{"formula": "adlayer of dmap on Ni/Si-terminated NiSi(010) (axes b < a < c)", "case": "1.16 nm² cell, dmap: 1-dimethylamino-2-propoxide", "xc": "optB88-vdW//rev-vdW-DF2", "remark": "not checked against measurements; a wider cell binds a lone adsorbate more strongly", "mean formation energy per adsorbate at 0.9 per nm², referenced to CH4(g), H2O(g), NH3(g) and H2(g) [eV]": 2.19}
{"formula": "non-crystalline In-Zn oxide of metal composition In:Zn = 1:2", "case": "O atom (bonded to 3 In and 1 Zn; to 4 In without the defect; 2.86 Å from the defect) at interstitial H (charge +1; as a hydroxyl; nearest metals Zn at 2.3 Å, In at 2.7 Å, Zn at 2.8 Å, In at 2.9 Å and Zn at 3.0 Å)", "xc": "r2SCAN meta-GGA", "remark": "such values missed their lab check; a learned potential made the glass; includes a lasting rearrangement of the glass", "C_Q (e²qQ/h) of ¹⁷O [MHz]": 2.78, "electric field gradient asymmetry parameter": 0.46}
{"formula": "AlN in the NaCl (B1) structure containing 2.08% lithium and 4.17% titanium on the metal sites", "case": "stress-free, one quasi-random Al45Ti2LiN48 cell", "xc": "DFT-LDA", "remark": "the same calculation in HSE06 missed its lab check", "calculated E_g (counting any defect levels) [eV]": 1.13}
{"formula": "SiH(GeH3)2-H + NH2O⁻ (aqueous Si-H cleavage, SiGe cluster model)", "case": "3 further explicit waters, etchant at 1 mol/L, associative path", "xc": "LC-ωPBE-D3(BJ)/SMD//B3LYP-D4", "remark": "this method missed its lab check", "Gibbs energy change ΔG for forming the prereaction complex from the separated reactants at 25 °C [kJ/mol]": 28.0, "ΔG_IM relative to the sum of the isolated reactants (adduct intermediate, T = 25 °C) [kJ/mol]": 12.1, "G_rel of TS2 (Si-H scission, 2 H transfers, T = 25 °C, isolated reactants as zero) [kJ/mol]": 78.7, "ΔG(separated reactants → product complex) at 25 °C [kJ/mol]": -38.1}
{"formula": "reaction ZrF2* → ZrF* + F* on Si-terminated ZrSi2(021) (axes c < a < b)", "xc": "r2SCAN+rVV10//rev-vdW-DF2", "remark": "the same calculation in rev-vdW-DF2 missed its lab check", "E_a from the adsorbed reactant [eV]": 0.89}
{"formula": "beta-Ga2O3", "sg": "C2/m", "case": "Ca on Ga's site next to a vacancy of O, on the Ga site with 4 O neighbours at a mean 1.84 Å and the O site with 3 Ga neighbours at a mean 1.91 Å, net spin 1 μB at charge +2 and 0 μB at charge +1, in a metastable form at charge +1", "xc": "HSE06 hybrid DFT", "remark": "from an extrapolated curve; such barriers missed their lab check, and real ones can be far lower", "Marcus-theory energy barrier to electron capture, initial charge +2 [eV]": 1.16}
{"formula": "monoclinic (P21/c) HfO2 with La on 6.25% of the cation sites and Nb on 6.25% of the cation sites", "case": "clamped to the polar phase's (001) plane at -2% biaxial strain, in its own lowest orientation, one quasi-random Hf28La2Nb2O64 cell", "xc": "DFT-LDA", "remark": "not checked against measurements", "film energy relative to the polar orthorhombic phase (Pca2_1) film [meV per formula unit]": -14.5}
{"formula": "Ta4N5 (tantalum nitride)", "sg": "I4/m", "case": "B bound to the Ta vacancy", "xc": "RPBE on rescaled r2SCAN geometries", "remark": "not checked against measurements", "common logarithm of the vacancy content per matrix atom that puts half of the B in B–vacancy complexes at 100 °C": -29.3, "common logarithm of the vacancy content per matrix atom that puts half of the B in B–vacancy complexes at 400 °C": -16.4, "common logarithm of the vacancy content per matrix atom that puts half of the B in B–vacancy complexes at 800 °C": -10.4}
{"formula": "α-quartz SiO2", "sg": "P3221", "case": "S on O's site next to a vacancy of O, charge -1, spin 1/2, about C1 symmetry, nucleus: O with 2 Si at 1.58 to 1.68 Å, 3.8 Å from the atom with the most spin", "xc": "PBEsol on HSE06 geometries", "remark": "a lower, rearranged state exists", "¹⁷O isotropic hyperfine coupling constant [MHz]": -99.1, "¹⁷O anisotropic HFCC A_aniso (A∥ = A_iso + 2A_aniso) [MHz]": -7.23, "eQV_zz/h at the ¹⁷O nucleus [MHz]": -4.95, "integrated spin magnetization in the atom's Voronoi volume [electrons]": 0.067}
{"formula": "amorphous In-Ga-Zn oxide (In:Ga:Zn = 1:3:6)", "case": "In atom (neighbours O at 2.10, 2.13, 2.17 and 2.20 Å; H at 1.87 Å; nearest metal Ga at 3.24 Å; 1.86 Å from the defect) at an O vacancy holding one H (charge +1; as H on metal; the missing O was bonded to 3 In and 1 Zn; nearest metals In at 2.2 Å, In at 2.5 Å, Zn at 2.5 Å, In at 2.5 Å and In at 3.0 Å)", "xc": "HSE06 on r2SCAN geometries", "remark": "such values missed their lab check, which had only other elements; a learned potential made the glass", "quadrupole coupling constant C_Q of ¹¹⁵In [MHz]": 183, "electric field gradient asymmetry parameter": 0.82}
{"formula": "BN", "sg": "F-43m", "case": "interstitial Au, with the pure elements as reservoirs", "xc": "HSE06 hybrid DFT", "remark": "a lower state may be missing; not converged with the cell's size; the guest may have taken a host atom's site; not checked against measurements", "defect formation energy at mid-gap [eV]": 20.59, "stable charge state q at midgap E_F [e]": 1, "E_form at the VBM (q = +1) [eV]": 17.70, "E_form at the VBM (q = -1) [eV]": 23.53}
{"formula": "GaAs (110) surface, otherwise clean", "case": "reaction CH3* + H* → CH4(g) (recombinative desorption) at two bonded surface atoms (Ga-CH3 and Bi-H), 1.35 nm² cell", "xc": "r2SCAN+rVV10", "ZPVE correction to the activation barrier [eV]": -0.03, "zero-point correction to ΔE_rxn, to the separated products [eV]": 0.07}